{"compound": "Y₂AlSi₂", "space_group": "Immm", "method": "r²SCAN", "Y RMS displacement per axis at 0 K [Å]": 0.037, "Al RMS displacement per axis at 0 K [Å]": 0.055, "Si RMS displacement per axis at 0 K [Å]": 0.050}
{"compound": "C13H14Cl2CoN2", "space_group": "Imm2", "method": "r2SCAN+rVV10", "N RMS displacement per axis at 0 K [Å]": 0.069, "H RMS displacement per axis at 0 K [Å]": 0.140, "Co RMS displacement per axis at 0 K [Å]": 0.055, "C RMS displacement per axis at 0 K [Å]": 0.068, "Cl RMS displacement per axis at 0 K [Å]": 0.068}
{"compound": "CaGe(PO4)2", "space_group": "C2/c", "method": "r²SCAN", "Ca RMS displacement per axis at 0 K [Å]": 0.051, "Ge RMS displacement per axis at 0 K [Å]": 0.034, "P RMS displacement per axis at 0 K [Å]": 0.038, "O RMS displacement per axis at 0 K [Å]": 0.055}
{"compound": "h-BN", "space_group": "P63/mmc", "method": "r2SCAN+rVV10", "B RMS displacement per axis at 0 K [Å]": 0.052, "N RMS displacement per axis at 0 K [Å]": 0.052}
{"compound": "NASICON-type CaZr₄(PO₄)₆", "method": "r²SCAN", "Ca RMS displacement per axis at 0 K [Å]": 0.057, "Zr RMS displacement per axis at 0 K [Å]": 0.034, "P RMS displacement per axis at 0 K [Å]": 0.040, "O RMS displacement per axis at 0 K [Å]": 0.064}
{"compound": "α-La₂S₃", "method": "r2SCAN+rVV10", "La RMS displacement per axis at 0 K [Å]": 0.035, "S RMS displacement per axis at 0 K [Å]": 0.052}
{"compound": "Rb₃KTl₄Cl₈", "space_group": "R-3m", "method": "r2SCAN+rVV10", "Rb RMS displacement per axis at 0 K [Å]": 0.057, "K RMS displacement per axis at 0 K [Å]": 0.069, "Tl RMS displacement per axis at 0 K [Å]": 0.049, "Cl RMS displacement per axis at 0 K [Å]": 0.072}
{"compound": "TlPt₂Se₃", "space_group": "P-3m1", "method": "r²SCAN", "Tl RMS displacement per axis at 0 K [Å]": 0.042, "Pt RMS displacement per axis at 0 K [Å]": 0.033, "Se RMS displacement per axis at 0 K [Å]": 0.040}
{"compound": "Nb₄VS₈", "space_group": "P6₃/mmc", "method": "r²SCAN", "Nb RMS displacement per axis at 0 K [Å]": 0.033, "V RMS displacement per axis at 0 K [Å]": 0.041, "S RMS displacement per axis at 0 K [Å]": 0.045}
{"compound": "half-Heusler HfRhSb", "method": "r²SCAN", "Hf RMS displacement per axis at 0 K [Å]": 0.029, "Rh RMS displacement per axis at 0 K [Å]": 0.033, "Sb RMS displacement per axis at 0 K [Å]": 0.032}
{"compound": "NaY(PO₄)F", "space_group": "C2/m", "method": "r²SCAN", "Na RMS displacement per axis at 0 K [Å]": 0.075, "Y RMS displacement per axis at 0 K [Å]": 0.034, "P RMS displacement per axis at 0 K [Å]": 0.039, "O RMS displacement per axis at 0 K [Å]": 0.060, "F RMS displacement per axis at 0 K [Å]": 0.063}
{"compound": "LaPdGa6", "space_group": "P4/mmm", "method": "r²SCAN", "La RMS displacement per axis at 0 K [Å]": 0.038, "Pd RMS displacement per axis at 0 K [Å]": 0.039, "Ga RMS displacement per axis at 0 K [Å]": 0.045}
{"compound": "Cs₂NaBi", "space_group": "P6₃/mmc", "method": "r2SCAN+rVV10", "Cs RMS displacement per axis at 0 K [Å]": 0.053, "Na RMS displacement per axis at 0 K [Å]": 0.082, "Bi RMS displacement per axis at 0 K [Å]": 0.043}
{"compound": "Cs2NiP2S6", "space_group": "P21/c", "method": "r2SCAN+rVV10", "Cs RMS displacement per axis at 0 K [Å]": 0.051, "Ni RMS displacement per axis at 0 K [Å]": 0.051, "P RMS displacement per axis at 0 K [Å]": 0.048, "S RMS displacement per axis at 0 K [Å]": 0.059}
{"compound": "Ca₂BiAlO₆", "space_group": "P2₁/c", "method": "r²SCAN", "Ca RMS displacement per axis at 0 K [Å]": 0.047, "Bi RMS displacement per axis at 0 K [Å]": 0.026, "Al RMS displacement per axis at 0 K [Å]": 0.044, "O RMS displacement per axis at 0 K [Å]": 0.056}
{"compound": "LiSr3TaO6", "space_group": "R-3c", "method": "r²SCAN", "Li RMS displacement per axis at 0 K [Å]": 0.121, "Sr RMS displacement per axis at 0 K [Å]": 0.039, "Ta RMS displacement per axis at 0 K [Å]": 0.029, "O RMS displacement per axis at 0 K [Å]": 0.063}
{"compound": "Sr₅Si₂P₆", "space_group": "Pbam", "method": "r2SCAN+rVV10", "Sr RMS displacement per axis at 0 K [Å]": 0.043, "Si RMS displacement per axis at 0 K [Å]": 0.050, "P RMS displacement per axis at 0 K [Å]": 0.051}
{"compound": "SrMn(PO4)2", "space_group": "P-3", "method": "r2SCAN+U", "Sr RMS displacement per axis at 0 K [Å]": 0.046, "Mn RMS displacement per axis at 0 K [Å]": 0.035, "P RMS displacement per axis at 0 K [Å]": 0.039, "O RMS displacement per axis at 0 K [Å]": 0.058}
{"compound": "Cs₃MnH₅", "space_group": "I4/mcm", "method": "r²SCAN", "Cs RMS displacement per axis at 0 K [Å]": 0.054, "Mn RMS displacement per axis at 0 K [Å]": 0.060, "H RMS displacement per axis at 0 K [Å]": 0.183}
{"compound": "PtGeS4", "space_group": "C2/m", "method": "r2SCAN+rVV10", "Pt RMS displacement per axis at 0 K [Å]": 0.027, "Ge RMS displacement per axis at 0 K [Å]": 0.040, "S RMS displacement per axis at 0 K [Å]": 0.047}
{"compound": "BaFeN₂", "space_group": "Cmce", "method": "r²SCAN", "Ba RMS displacement per axis at 0 K [Å]": 0.039, "Fe RMS displacement per axis at 0 K [Å]": 0.039, "N RMS displacement per axis at 0 K [Å]": 0.064}
{"compound": "ThPdIn", "space_group": "P-62m", "method": "r²SCAN", "Th RMS displacement per axis at 0 K [Å]": 0.031, "Pd RMS displacement per axis at 0 K [Å]": 0.041, "In RMS displacement per axis at 0 K [Å]": 0.037}
{"compound": "Cs₂PdI₂Cl₄", "space_group": "I4/mmm", "method": "r2SCAN+rVV10", "Cs RMS displacement per axis at 0 K [Å]": 0.052, "Pd RMS displacement per axis at 0 K [Å]": 0.042, "I RMS displacement per axis at 0 K [Å]": 0.048, "Cl RMS displacement per axis at 0 K [Å]": 0.064}
{"compound": "CrO(PO4)", "space_group": "Pnma", "method": "r2SCAN+U", "Cr RMS displacement per axis at 0 K [Å]": 0.040, "P RMS displacement per axis at 0 K [Å]": 0.040, "O RMS displacement per axis at 0 K [Å]": 0.062}